DFT results

At the DFT (r2SCAN) level, an In atom (bonded to 5 O; 2.85 Å from the defect) at interstitial H (charge -1; as a hydroxyl; nearest metals In at 2.6 Å, In at 2.6 Å, In at 2.9 Å, In at 3.2 Å and In at 3.5 Å) in a-InGaO (In:Ga = 3:1) (remark: not checked against measurements; a learned potential made the glass; metals trap two of the electrons, and in HSE06 such forms are almost never as stable as charge +1; without the cell's charged background, about 0.2 eV higher per unit of positive charge; with the core hole its sign may differ) shows an initial-state In 1s binding-energy shift (relative to its element's mean in the defect-free film) of -0.20 eV and an initial-state In 1s binding-energy shift (relative to the same atom without the defect) of -0.13 eV.
According to DFT (r2SCAN), an In atom (bonded to 5 O; 3.28 Å from the defect) at interstitial H (charge +1; as a hydroxyl; nearest metals In at 2.6 Å, Zn at 2.7 Å, In at 2.7 Å, Ga at 2.7 Å and In at 3.0 Å) in amorphous indium gallium zinc oxide with an atomic ratio of In:Ga:Zn = 2:1:2 (remark: not checked against measurements; a learned potential made the glass; without the cell's charged background, about 0.2 eV higher per unit of positive charge; with the core hole its sign may differ) has an initial-state In 1s binding-energy shift (relative to its element's mean in the defect-free film) of 0.63 eV and an initial-state In 1s binding-energy shift (relative to the same atom without the defect) of 0.19 eV.
According to DFT (r2SCAN), an In atom (bonded to 6 O; 2.92 Å from the defect) at interstitial H (charge -1; as H on metal; nearest metals Ga at 1.7 Å, In at 2.1 Å, In at 2.1 Å, In at 2.9 Å and Ga at 3.2 Å) in amorphous indium gallium zinc oxide with an atomic ratio of In:Ga:Zn = 3:2:1 (remark: not checked against measurements; a learned potential made the glass; usually not the lowest form at this charge; without the cell's charged background, about 0.2 eV higher per unit of positive charge; with the core hole its sign may differ) has an initial-state In 1s binding-energy shift (relative to its element's mean in the defect-free film) of 0.24 eV and an initial-state In 1s binding-energy shift (relative to the same atom without the defect) of 0.06 eV.
At the DFT (r2SCAN) level, an In atom (neighbours O at 2.16, 2.16, 2.17, 2.20 and 2.22 Å; H at 1.85 Å; nearest metal Zn at 3.08 Å; 1.85 Å from the defect) at interstitial H (charge -1; as H on metal; nearest metals In at 1.9 Å, In at 1.9 Å, In at 3.1 Å, In at 3.3 Å and Zn at 3.4 Å) in a-InZnO (In:Zn = 5:1) (remark: not checked against measurements; a learned potential made the glass; usually not the lowest form at this charge; without the cell's charged background, about 0.2 eV higher per unit of positive charge; with the core hole its sign may differ) shows an initial-state In 1s binding-energy shift (relative to its element's mean in the defect-free film) of -0.16 eV and an initial-state In 1s binding-energy shift (relative to the same atom without the defect) of -0.37 eV.
According to DFT (r2SCAN), an In atom (bonded to 5 O; 2.83 Å from the defect) at interstitial H (charge +1; as a hydroxyl; nearest metals Ga at 2.5 Å, Zn at 2.6 Å, Ga at 2.7 Å, In at 2.7 Å and In at 2.8 Å) in amorphous indium gallium zinc oxide with an atomic ratio of In:Ga:Zn = 1:1:2 (remark: not checked against measurements; a learned potential made the glass; includes a lasting rearrangement of the glass; without the cell's charged background, about 0.2 eV higher per unit of positive charge; with the core hole its sign may differ) has an initial-state In 1s binding-energy shift (relative to its element's mean in the defect-free film) of 0.02 eV and an initial-state In 1s binding-energy shift (relative to the same atom without the defect) of 0.07 eV.
At the DFT (r2SCAN) level, an In atom (bonded to 6 O; 3.61 Å from the defect) at interstitial H (charge -1; as H on metal; nearest metals Ga at 1.6 Å, In at 2.1 Å, Ga at 3.0 Å, Ga at 3.1 Å and Ga at 3.4 Å) in amorphous In-Ga oxide (In:Ga = 2:1) (remark: not checked against measurements; a learned potential made the glass; usually not the lowest form at this charge; without the cell's charged background, about 0.2 eV higher per unit of positive charge; with the core hole its sign may differ) shows an initial-state In 1s binding-energy shift (relative to its element's mean in the defect-free film) of -0.27 eV and an initial-state In 1s binding-energy shift (relative to the same atom without the defect) of -0.03 eV.
According to DFT (r2SCAN), an In atom (with a share of the trapped electrons; neighbours O at 2.09, 2.17, 2.17, 2.23 and 2.35 Å; nearest metal Ga at 2.73 Å; 4.86 Å from the defect) at interstitial H (charge -1; as a hydroxyl; nearest metals Ga at 2.4 Å, Ga at 2.5 Å, Ga at 2.5 Å, In at 2.9 Å and Ga at 3.2 Å) in amorphous In-Ga oxide (In:Ga = 1:2) (remark: not checked against measurements; a learned potential made the glass; metals trap two of the electrons, and in HSE06 such forms are almost never as stable as charge +1; without the cell's charged background, about 0.2 eV higher per unit of positive charge; with the core hole its sign may differ) has an initial-state In 1s binding-energy shift (relative to its element's mean in the defect-free film) of -0.27 eV and an initial-state In 1s binding-energy shift (relative to the same atom without the defect) of -0.07 eV.
According to DFT (r2SCAN), an In atom (neighbours O at 2.06, 2.18, 2.20, 2.20 and 2.55 Å; H at 1.87 Å; nearest metal In at 3.14 Å; 1.87 Å from the defect) at an O vacancy holding two H (charge 0; as two H on metals; the missing O was bonded to 4 In; nearest metals In at 2.1 Å, In at 2.2 Å, In at 2.3 Å, In at 2.4 Å and Ga at 3.2 Å) in amorphous indium gallium zinc oxide with an atomic ratio of In:Ga:Zn = 4:1:1 (remark: not checked against measurements; a learned potential made the glass; with the core hole its sign may differ) has an initial-state In 1s binding-energy shift (relative to its element's mean in the defect-free film) of 0.34 eV and an initial-state In 1s binding-energy shift (relative to the same atom without the defect) of 0.14 eV.